| crystal | case | theory | remark | result |
|---|---|---|---|---|
| O interstitial near the amorphous Al2O3/amorphous In3GaZn2O8 interface | 2.2 Å into the amorphous Al2O3 from interface 1, bonded to 1 Al + 1 In + 1 O at charge +2, bonded to 2 Al + 1 In at charge -2, Fermi level at the VBM of amorphous In3GaZn2O8, against O2 molecules | r²SCAN | one site in one model; the defect moves or rebonds away from this site; its depth differs with its charge; not checked against measurements | ΔH_f (q = -2) 3.27 eV |
| Si on Hf's site near the interface of monoclinic HfO2(001) on amorphous SiO2 | 5.8 Å into the monoclinic HfO2 from interface 1, at a site bonded to 7 O, Fermi level at the VBM of monoclinic HfO2, against Si and hcp Hf | r²SCAN | one site in one model; includes a wider rearrangement of the stack; not checked against measurements | ΔH_f (q = +2) 4.06 eV |
| TiCp2 adsorbed on Si/Ti-terminated C54-TiSi2(131) (axes a < b < c) | - | rev-vdW-DF2 | this method missed its lab check; an adsorbate's ring lies on the surface, and has nearly left its metal | formation energy, ΔE_form, using solid Ti, CH4 gas and H2 gas as references 7.40 eV |
| BH2 adsorbed on Ir(211) precovered with 12.8 F per nm² | 1.09 nm² cell | rev-vdW-DF2 | this method missed its lab check on clean surfaces; a bond is so stretched that an adsorbate may be little more than its pieces; the layer rearranges into a higher form than its reference, and a lower one may exist | ΔE_f [BH3(g)/H2(g) reference] -1.86 eV |
| V_O near the a-ZrO2/a-Al2O3 interface | a-Al2O3 side, 0.1 Å from interface 1, local coordination 2 Al + 1 Zr, Fermi level at the valence band maximum of a-ZrO2, O2 molecule reference | HSE06 | one site in one model; includes a wider rearrangement of the stack; not converged with the cell's size; a lower structure may be missing; not checked against measurements | ΔH_f (q = +2) -1.78 eV |
| CH3NCH adsorbed on Al/Cu-terminated θ-CuAl2(101) | - | rev-vdW-DF2 | this method missed its lab check | formation energy taking CH4(g), NH3(g) and H2(g) as reference states 2.08 eV |
| Zr(CH3CH(CH2)CH3)F3 adsorbed on Al-terminated D023-ZrAl3(110) | - | rev-vdW-DF2 | this method missed its lab check | E_f (vs. Zr(s), CH4(g), HF(g), H2(g)) -4.46 eV |
| adsorbed SiH3SiHSiH3 on Me-amd-precovered (1.9 nm⁻²) Ni/Si-terminated NiSi(111) | 1.54 nm² cell, Me-amd: N,N'-dimethylacetamidinate | r2SCAN+rVV10//rev-vdW-DF2 | the same calculation in rev-vdW-DF2 missed its lab check on clean surfaces; the layer rearranges into a higher form than its reference, and a lower one may exist; the search may have missed a lower arrangement of the layer | ΔE_f [SiH4(g)/H2(g) reference] -0.96 eV |
| amorphous indium gallium zinc oxide (In:Ga:Zn = 3:1:1 in atomic ratio) with interstitial fluorine | site where it relaxes to a fluoride ion in charge state -1, F coordinated to two In atoms at 2.11 and 2.24 Å, E_F at the CBM, relative to ½F2 | HISS | a learned potential made the glass; not checked against measurements; one site in one model | charged-state formation energy (q = -1) -3.66 eV |
| BH/Rh(100) adsorption system | - | r2SCAN+rVV10//rev-vdW-DF2 | the same calculation in rev-vdW-DF2 missed its lab check; some starts fell apart, so it may be short-lived | ΔE_f [BH3(g)/H2(g) reference] -2.75 eV |
| Me-amd adsorbed on Si-terminated NiSi2(111) precovered with 5.2 CH3 per nm² | 1.15 nm² cell, Me-amd: N,N'-dimethylacetamidinate | optB88-vdW//rev-vdW-DF2 | the same calculation in rev-vdW-DF2 missed its lab check on clean surfaces | formation energy taking CH4(g), NH3(g) and H2(g) as reference states 3.25 eV; change in E_ads with respect to the pristine surface (positive = less strongly bound) 0.36 eV |
| HCOO on the (110) surface of molybdenum precovered with 2.7 N(CH3)2 species per nm² | in-plane cell area 1.12 nm² | r2SCAN+rVV10//rev-vdW-DF2 | the same calculation in rev-vdW-DF2 missed its lab check on clean surfaces | formation energy taking H2O(g), CH4(g) and H2(g) as reference states -0.22 eV; change in E_ads with respect to the pristine surface (positive = less strongly bound) -0.12 eV |
| adsorbed NH2NH on chd-precovered (1.2 nm⁻²) Ru(10-15) | 1.69 nm² cell, chd: 1,3-cyclohexadiene | rev-vdW-DF2 | this method missed its lab check on clean surfaces | ΔE_f [NH3(g)/H2(g) reference] 0.11 eV |
| interstitial Cl in amorphous In-Ga-O with an In/Ga atomic ratio of 1/1 | at a site where it is a chloride anion at net charge -1, Cl bound to In neighbors at 2.43 and 2.95 Å, electron chemical potential at the CBM, μ_Cl = ½μ(Cl2) | HSE06 | a learned potential made the glass; not checked against measurements; one site in one model | charged-state formation energy (q = -1) -0.64 eV |
| H interstitial near the Al2SiO5/GaN(0001) interface | 0.3 Å into the GaN from interface 2, the N face, (000-1), of GaN against Al2SiO5, bonded to 1 N at charge +1, bonded to 1 Si at charge -1, Fermi level at the VBM of GaN, against H2 molecules | r²SCAN | one site in one model; the H stays a proton, with its electrons on the stack's own atoms; not checked against measurements | ΔH_f (q = 0) 1.73 eV |
| interstitial hydrogen near the interfaces of a Hf0.5Zr0.5O2/SiO2 bilayer dielectric on Si(001) | 0.7 Å into the amorphous SiO2 from interface 1, the upper (001) face of Si against SiO2, bonded to 2 Si at charge +1, bonded to 1 Si at charge -1, Fermi level at the VBM of Si, against H2 molecules | HSE06 | one site in one model; its depth differs with its charge; not checked against measurements | ΔH_f (q = +1) 0.52 eV |
| atomic H on mixed-terminated (Al/Ir) IrAl(110) precovered with 2.9 PF3 species per nm² | in-plane cell area 1.02 nm² | rev-vdW-DF2 | this method missed its lab check on clean surfaces | ΔE_form, H2(g) reference -0.67 eV; change in E_ads with respect to the pristine surface (positive = less strongly bound) -0.05 eV |
| amorphous indium gallium zinc oxide (In:Ga:Zn = 5:1:3 in atomic ratio) with interstitial oxygen | mean across sites, E_F at CBM, reservoir ½O2 | HSE06 (relaxed in HSE06) | a learned potential made the glass; not checked against measurements, and a related check on crystals missed | charged-state formation energy (q = -2) -0.70 eV |
| H interstitial near the SiO2/GaN(1-100) interface | 2.1 Å into the amorphous SiO2 from interface 1, bonded to 1 O at charge +1, bonded to 1 Ga at charge -1, Fermi level at the VBM of GaN, against H2 molecules | HISS | one site in one model; not checked against measurements | ΔH_f (q = +1) -2.79 eV |
| SiH3SiH2SiH2(ads) on CoSi(100) (Co/Si-terminated, precovered with Cp at 1.9 × 10¹⁴ cm⁻²) | in-plane cell area 1.56 nm² | r2SCAN+rVV10//rev-vdW-DF2 | the same calculation in rev-vdW-DF2 missed its lab check on clean surfaces; an adsorbate has partly split; the slab's lower magnetic state isn't used | ΔE_f [SiH4(g)/H2(g) reference] -3.67 eV |
| interstitial hydrogen near the Al2O3/Ge(001) heterointerface | 0.2 Å into the Ge from interface 1, the upper (001) face of Ge against Al2O3, bonded to 1 O at charge +1, bonded to 1 Ge at charge -1, Fermi level at the VBM of Ge, against H2 molecules | HSE06 | one site in one model; not converged with the cell's size; not checked against measurements | ΔH_f (q = 0) 0.70 eV |
| self-trapped holes (a peroxide at charge +2) in amorphous In-Ga oxide (In:Ga = 1:5) | average for sites at the top of the valence band, Fermi energy at the bottom of the conduction band, relative to the film without the defect | DD-PBE0 | a learned potential made the glass; not checked against measurements, and a related check on crystals missed | charged-state formation energy (q = +2) 5.27 eV |
| an O vacancy near the interface of amorphous Al2O3 on bixbyite In2O3(001) | 0.0 Å into the amorphous Al2O3 from interface 2, at a site bonded to 2 Al + 2 In, Fermi level at the VBM of bixbyite In2O3, against O2 molecules | HISS | one site in one model; includes a wider rearrangement of the stack; not converged with the cell's size; a lower structure may be missing; not checked against measurements | ΔH_f (q = +2) -1.63 eV |
| interstitial hydrogen near the SiO2-on-Si0.75Ge0.25(110) interface, Si0.75Ge0.25 strained to Si | 0.3 Å into the Si0.75Ge0.25 from interface 1, bonded to 2 Si at charge +1, bonded to 1 Si at charge -1, Fermi level at the VBM of Si0.75Ge0.25, against H2 molecules | HSE06 | one site in one model; its rebonding leaves an atom further out short of a bond; not checked against measurements | ΔH_f (q = 0) 1.53 eV |
| O interstitial near the amorphous HfO2/amorphous InGa3Zn2O8 interface | 0.7 Å deep in amorphous HfO2 measured from interface 1, site bonded to 1 O for charge +2 and to 2 Hf + 2 Zn for charge -2, Fermi level at the VBM of amorphous InGa3Zn2O8, O2 molecules as reservoir | r²SCAN | one site in one model; includes a wider rearrangement of the stack; not converged with the cell's size; not checked against measurements | ΔH_f (q = 0) 0.72 eV |
| V_O defect in amorphous In-Si oxide, In/Si = 14/1 | mean across sites, E_F at CBM, reservoir ½O2 | r²SCAN | a learned potential made the glass; not checked against measurements; some of its traps are shallow in r2SCAN, and may ionise in a larger cell | charged-state formation energy (q = 0) 3.57 eV |
| SiH3 adsorbed on CsCl-type RuSi(110), Ru/Si termination, F precoverage 12.3 nm⁻² | in-plane cell area 0.97 nm² | RPBE//rev-vdW-DF2 | the same calculation in rev-vdW-DF2 missed its lab check on clean surfaces; the surface itself rearranges; the layer rearranges into a lower form than its reference; may include a further rebuilding of the surface | ΔE_f [SiH4(g)/H2(g) reference] 0.50 eV; change in E_ads with respect to the pristine surface (positive = less strongly bound) 1.32 eV |
| interstitial C near the interface of SiO2 on the polar faces of 4H-SiC (model 3) | 0.6 Å into the amorphous SiO2 from interface 2, the C face, (000-1), of 4H-SiC against SiO2, bonded to 1 C + 1 O at charge +2, bonded to 1 C + 1 H + 2 Si at charge -2, Fermi level at the VBM of 4H-SiC, against graphite | HSE06 | one site in one model; includes a wider rearrangement of the stack; not converged with the cell's size; not checked against measurements | ΔH_f (q = +2) 1.78 eV |
| a Si vacancy near the interface of SiO2 on relaxed Si0.5Ge0.5(001) | 8.9 Å into the Si0.5Ge0.5 from interface 2, at a site bonded to 2 Ge + 2 Si, Fermi level at the VBM of Si0.5Ge0.5, against Si | r²SCAN | one site in one model; a nearby site is lower; a lower state of another sort isn't counted; not checked against measurements | ΔH_f (q = -3) 4.84 eV |
| tin substituting for indium near the interface of amorphous HfO2 on amorphous In3GaZn2O8 | 1.8 Å into the amorphous In3GaZn2O8 from interface 2, at a site bonded to 6 O, Fermi level at the VBM of amorphous In3GaZn2O8, against grey Sn and tetragonal In | HSE06 | one site in one model; a hybrid's energy for a metal is a doubtful reference; not checked against measurements | ΔH_f (q = +1) -2.01 eV |
| an O vacancy near the interface of orthorhombic Hf0.5Zr0.5O2(100) on amorphous Al2O3 | 3.9 Å into the amorphous Al2O3 from interface 2, at a site bonded to 3 Al, Fermi level at the VBM of orthorhombic Hf0.5Zr0.5O2, against O2 molecules | HSE06 | one site in one model; not checked against measurements | ΔH_f (q = +1) 2.96 eV |
| an O vacancy holding one H in amorphous In-Sn oxide (In:Sn = 1:1) | mean over sites, Fermi level at the conduction band minimum, against ½O2 and ½H2 | DD-PBE0 | a learned potential made the glass; not checked against measurements | charged-state formation energy (q = +1) 2.97 eV |